Simulation summary

At the transition-state theory on HSE06-D3(BJ)//r2SCAN+rVV10 level, the reaction SiH4(g) → SiH3* + H* (dissociative adsorption) at two neighbouring atoms of a step's edge (bare Si and bare Si) on otherwise H-covered Si(001)-2×1 with unrebonded SB steps (4.73 nm² cell) (remark: r2SCAN+rVV10 missed its lab check on barriers; a spin crossing wasn't calculated) shows a log10 k (s⁻¹) for barrier crossing from the adsorbed state, 800 °C of 10.2.
According to transition-state theory on RPBE//r2SCAN+rVV10, the reaction O-H* + AlCl3 → O-AlCl2* + HCl (first ligand exchange) on a-SiO2 surface, OH coverage 4.1 nm⁻² (1.45 nm² cell) (remark: r2SCAN+rVV10 missed its lab check on barriers; a lower path may exist; one patch of a glass that a learned potential made; the products lie above the transition state) has a log10 k (s⁻¹) for barrier crossing from the adsorbed state, 100 °C of 3.0, a log10 k (s⁻¹) for barrier crossing from the adsorbed state, 200 °C of 4.9, a log10 k (s⁻¹) for barrier crossing from the adsorbed state, 300 °C of 6.1 and a log10 k (s⁻¹) for barrier crossing from the adsorbed state, 400 °C of 6.9.
According to transition-state theory on rev-vdW-DF2//r2SCAN+rVV10, the reaction Ge (second layer) + Si (top layer) → Ge (top layer) + Si (second layer) (direct exchange between the top two layers; the two bonded atoms swap places directly, with no adatom or vacancy to help) on Cl-covered Si(001)-2×1 (2.36 nm² cell) (remark: not checked against measurements) has a log₁₀ of the first-order rate constant for barrier crossing at 400 °C, in s⁻¹ of -10.4, a log₁₀ of the first-order rate constant for barrier crossing at 600 °C, in s⁻¹ of -4.9, a log₁₀ of the first-order rate constant for barrier crossing at 800 °C, in s⁻¹ of -1.5 and a log₁₀ of the first-order rate constant for barrier crossing at 1000 °C, in s⁻¹ of 0.9.